DFT results

crystal & symmetry & system & functional & remark & result & lab value \\
\hline
F2H2InLi & R3m, No. 160 & at 8 gigapascals & RPBE & - & electron band mass 0.49 m0 & - \\
Hf2S3Se3Ti & - & 2D sheet, under an in-plane biaxial strain of +2% & GGA-PBE & - & IP 5.82 eV & - \\
ordered Sn0.25Si0.75O2 & C2/m, No. 12 & - & HSEsol & - & calculated energy band gap 4.90 eV & - \\
As4OsRu & P2/m, No. 10 & - & GLLB-SC & - & hole eff. mass (directional harmonic avg.) 0.277 m0 & - \\
AsNb2P2Ta & Cm, No. 8 & - & PET-OMat-S (machine-learned potential) & - & formation enthalpy -0.84 eV/atom & - \\
indium(II) selenide & - & 2D sheet, under an in-plane biaxial strain of -1.5% & DFT-LDA & - & calculated minimum direct energy gap 1.538 eV & - \\
CdCs2O6Se2 & R-3m, No. 166 & (10-10) plane strained biaxially by +1.5% & DFT-LDA & - & electron band mass 0.61 m0 & - \\
copper zinc tin sulphide & I-42m, No. 121 & (001) plane strained biaxially by -0.8% & GGA-PBE & - & unit-cell edge length a 5.423 Å; cell parameter along the c axis 11.08 Å; mass density 4.479 g/cc; mean NN distance 2.342 Å; shortest center-to-vertex distance in the Zn coordination polyhedron 2.368 Å; largest Zn–ligand distance in the first coordination shell 2.368 Å & unstrained Cu2ZnSnS4 (kesterite, I-42m): a = 5.427, c = 10.848 Å (powder, X-ray diffraction), density = 4.54 g/cm³ (powder, measured density, not X-ray, direct density measurement) \\
ordered Ge0.5Si0.5O2 & Fmmm, No. 69 & - & GGA-PBE & doubtful & hole eff. mass (directional harmonic avg.) 1.746 m0 & - \\
MgBi2HfO6 & R3 & - & MACE-MPA-0 (machine-learned potential) & - & C44 38.63 GPa; Poisson's ratio (Hill) 0.305; polycrystalline P-wave velocity 4.232 km/s; aggregate shear-wave velocity VS 2.241 km/s; ΘD (elastic) 309.8 K & - \\
Al2InN6Sc3 & Pmm2, No. 25 & - & DFT-LDA & doubtful: it includes the strain energy of another functional's geometry & formation enthalpy -1.60 eV/atom & - \\
CuTi & P-6m2, No. 187 & - & DFT-LDA & - & C44 48.57 GPa & - \\